First-principles data

A sheet of Mn2Ga2Se5 (two layers, parallel, Se over a deeper Se) was studied in hybrid DFT (HSE06), where its total magnetic moment per atom equals 1.11 μB per atom.

Within SevenNet-l3i5 (machine-learned potential), MnCuCo₄Sn₂ intermetallic (P4/mmm) (m/n superlattice, m = 2, n = 2) is found to have a formation energy of 0.03 eV per atom.

Hg₃ZnSeSTe₂ (P3m1) (m/n superlattice, m = 1, n = 1) was studied in r²SCANh, where its calculated band gap equals 0.25 eV.

Within DFT (PBEsol), the lead hafnium zirconium oxide Pb₂HfZrO₆ (Amm2) (m/n superlattice, m = 1, n = 1) is found to have a volume of 14.3 A^3/atom.

Within N12, PdNiSi (P4/nmm) is found to have a formation energy of -0.82 eV per atom.

Within DFT (PBEsol), Sc₄AuCu₂Cd intermetallic (R3̄m) is found to have a volume of 18.4 A^3/atom.

Within DFT (r2SCAN), Zn₂Pt₃ intermetallic (R3̄m) is found to have a lattice constant a of 2.785 Å, a c-axis length of 33.05 Å, a mass per unit volume of 16.06 g/cm^3, a mean nearest-neighbour distance of 2.653 Å and an average distance from Zn to its 12 nearest neighbors of 2.721 Å.

the potassium sodium cadmium antimonide KNaCd₂Sb₂ (P3̄m1) was studied in BEEF-vdW, where its electronic DOS in a window of about ±0.4 eV centered on the Fermi energy equals 0.125 states/eV per atom.